## Fr4NaAg3S4 [C2/m, no. 12]
HSEsol results
theoretical energy band gap: 2.43 eV

## InAl2P2Sb [Imm2, no. 44]
DFT-LDA results
theoretical energy band gap: 0.55 eV

## Ga2B3As3Sb2 [Imm2, no. 44], at the lattice parameters of Al2B3As3Sb2
SG4 results
theoretical energy band gap: 0.00 eV

## MnRhAsO [Pmmn, no. 59], up-up-down-down antiferromagnetic order
HSE results
magnetization M: 0.00 μB per atom

## Zr6PtSn [Pm-3, no. 200]
r²SCAN results
average volume per atom: 21.1 A^3/atom

## LaCu3Al2 [P6/mmm, no. 191]
HSE results
enthalpy of formation: -0.32 eV/atom

## LaIrPd [Imma], +1.5% biaxial strain in the (001) plane
rMS-RPBEl results
N(E) within ~0.2 eV of E_F: 0.655 states/eV per atom

## Au2Zn2F7 [C2/m]
GGA-PBEsol results
⟨d⟩ from the Au site to its 6 NNs: 2.500 Å

## HfTa3C3Si [R3m, no. 160]
SG4 results
N(E) within ~0.2 eV of E_F: 0.474 states/eV per atom

## SrIn4Ge3 [P4/mmm, no. 123]
DFT-LDA results
average volume per atom: 24.6 A^3/atom

## MgZnCo4S8 [F-43m], -3% biaxial strain in the (111) plane, other dimensions held
evGW@r2SCAN results
theoretical E_g (direct): 1.710 eV

## C17H15NO4 [P1, no. 1], (001) plane strained biaxially by -1%
r2SCAN+D3(BJ) results
direction-averaged in-plane stress σ_ip (positive for tension): -0.135 GPa

## Hg2Zn3S2Te3 [R3m, no. 160], under uniaxial strain of -3% in the [1-100] direction
r²SCAN results
energy difference ΔE with respect to the unstrained lattice: 4.076 meV atom⁻¹
uniaxial stress σ (positive in tension): -1.557 GPa

## PbZn2O3 [Immm, no. 71], at 2.5 GPa
r²SCAN results
remark: doubtful
reciprocal of the direction-averaged inverse hole effective mass: 0.874 m0

## NaLi2LaBi2 [P-3m1, no. 164]
r²SCAN results
average volume per atom: 26.1 A^3/atom

## SiGe3N4O2 [P1, no. 1]
SevenNet-0 (machine-learned potential) results
remark: without LO-TO splitting
ω_max(Γ): 925 cm⁻¹

## Cs4RuO4 [C2/m]
rMS-RPBEl results
max. atomic spin moment m_s: 1.303 μB

## Y4Au3Zn [P4/mmm, no. 123], (001) plane strained biaxially by -3%
HSE results
N(E) within ~0.2 eV of E_F: 0.516 states/eV per atom
direction-averaged in-plane stress σ_ip (positive for tension): -4.130 GPa

## Ga3BN2P2 [P3m1, no. 156]
SevenNet-l3i5 (machine-learned potential) results
Voigt–Reuss–Hill shear modulus: 32.76 GPa
E_Hill: 87.83 GPa
second-order elastic constant C11: 123.7 GPa
second-order elastic constant C12: 53.60 GPa
second-order elastic constant C13: 75.52 GPa
second-order elastic constant C33: 206.3 GPa

## Au4S3 [I41/amd, no. 141]
GGA-PBEsol results
N(E) within ~0.4 eV of E_F: 0.417 states/eV per atom

## Ga2PAs [R-3m, no. 166]
r²SCAN results
Voigt–Reuss–Hill shear modulus: 50.56 GPa
E_Hill: 123.5 GPa
second-order elastic constant C11: 144.8 GPa
second-order elastic constant C12: 41.31 GPa
second-order elastic constant C13: 28.06 GPa

## Heusler TiRu2Al [Fm-3m, no. 225]
MS2 results
average volume per atom: 13.8 A^3/atom

## CsAgPdSe2 [Imm2, no. 44]
HSE results
theoretical energy band gap: 0.74 eV

## C3H5AuClN [P21/m, no. 11], at 1 GPa
GW (G₀W₀@HSE06) results
theoretical E_g (direct): 5.887 eV